PBEsol+DMFT predicts that lanthanum manganese iridium phosphide (La2MnIr3P4) in P-4m2 has a largest screened d-shell local moment in the paramagnetic phase of 1.624 μ_B and a highest instantaneous on-site magnetic moment of the d electrons of 2.466 μ_B.
DFT (PBEsol) gives the Hf-Ir-Al compound HfIrAl2 in Cmcm a bulk modulus K of 156 GPa.
DFT (PBEsol) gives a Cd substitutional on vanadium (Cd_V) in magnesium vanadium oxide (MgV2O5) in Cmcm (12.5% Cd) a total spin magnetic moment of the cell of 5 μ_B and a largest local magnetic moment (spin contribution) of 0.674 μ_B.
DFT (r2SCAN) predicts that Mn4Ir2Rh4Pt2AlGa3 in Fmm2 has a calculated E_gap of 0.0 eV.
SevenNet-l3i5 (machine-learned potential) gives Ba2SeTe in R-3m a heat of formation of -1.9 eV/atom.
hybrid DFT (HSE06) gives an O substitutional on N (O_N) in Sc3GeN2 in P63/mmc (1 in 12) (remark: doubtful) a ΔE_sub of -2.1 eV.
DFT (r2SCAN) predicts that the Lu-Sc-Ru-Al compound LuSc5Ru4Al2 in I4/mmm has a heat of formation of -0.6 eV/atom.
DFT (r2SCAN) gives a neutral vacancy on the La sublattice (V_La) (site 1 of 5) in Mg-La-In compound MgLa12In3 in P4/mmm (32-atom cell) a mean outward relaxation of the nearest neighbours around the defect of -0.097 Å and a largest displacement magnitude among host-lattice atoms of 0.656 Å.
DFT (r2SCAN) gives Mn8V3FeAl4 in Pm-3m (remark: doubtful) an atomic volume of 14 A^3/atom.
DFT (PBEsol) gives a neutral vacancy on the Ti sublattice (V_Ti) (site 1 of 2) in HfTi2SiO8 in P2 (24-atom cell) a total spin magnetic moment of the cell of 4 μ_B and a largest local magnetic moment (spin contribution) of 0.512 μ_B.
SevenNet-0+D3(BJ) (machine-learned potential) predicts that a Cd substitutional on Ag (Cd_Ag) (site 2 of 2) in Ag3NbSe2Te2 in Cmm2 (1 in 12) has a ΔE_sub of -0.6 eV.
PET-OMat-S (machine-learned potential) gives the (100) surface of La-Zn-In compound La6ZnIn5 in Cmmm (8.2 Å film) a surface energy γ of 0.7 J m-2.
mBEEF predicts that the (11-20) CdZn4S2Se3 surface in R3m (6.0 Å film) has a calculated E_g^dir of 2.484 eV.
hybrid DFT (HSE06) predicts that the (100) surface of Fe-Rh-Ni compound FeRhNi2 in I4/mmm (3.6 Å film) has a work function φ of 4.5 eV.
hybrid DFT (HSE06) predicts that the (101) surface of Ti-Co-Pd compound Ti2Co2Pd in P4/mbm (7.9 Å film) has a work function φ of 3.9 eV.
optB88-vdW predicts that a Ga substitutional on Ge (Ga_Ge) in BaB2GeO6 in R-3 (1 in 7) (remark: doubtful: it includes the strain energy of another functional's geometry) has a ΔE_sub of 1.4 eV.
DFT (PBEsol) gives the (10-10) surface of calcium copper silicide (CaCu2Si) in R-3m (4.7 Å film) a surface energy γ of 1.2 J m-2.
hybrid DFT (HSE06) gives a neutral Ge vacancy (next to 3 C) in Ge3Si5C6 in Cm (42-atom cell) an electronic density of states near the Fermi level (within about 0.4 eV) of 0.153 states/eV per atom.
DFT (r2SCAN) predicts that a neutral Si vacancy in SiGe in P3m1 (36-atom cell) has a mean outward relaxation of the nearest neighbours around the defect of -0.166 Å and a largest displacement magnitude among host-lattice atoms of 0.232 Å.
PET-OMAD-S (machine-learned potential) gives the Mg-Ag-Ga compound MgAg5Ga6 in C2/m (remark: without LO-TO splitting) a maximum zone-center phonon frequency (no LO-TO splitting) of 247 cm^-1.
DFT (r2SCAN) predicts that the Mn-Cr-Pt compound MnCrPt6 in P4/mmm has an electronic density of states near the Fermi level (within about 0.4 eV) of 0.956 states/eV per atom, a DOS spin polarization near E_F of 39.91 %, a largest local magnetic moment (spin contribution) of 4.166 μ_B, a μ_orb of the most magnetic element of 0.016 μ_B and a ΔE_mix vs. Pm-3m MnPt3 and Pm-3m CrPt3 of 6.587 meV per atom.
HSE06+D3 predicts that a 2D slab of Ga2SeS in Cm (2 layers) (remark: doubtful) has an electron affinity χ of 3.4 eV.
HISS predicts that the (110) surface of potassium sodium iridium hydride (K2NaIrH6) in Fm-3m (5.7 Å film) has a calculated E_g^dir of 3.696 eV.
hybrid DFT (HSE06) predicts that the (010) TiGeN2O surface in Cc (9.0 Å film) has an ionisation energy of 6.0 eV.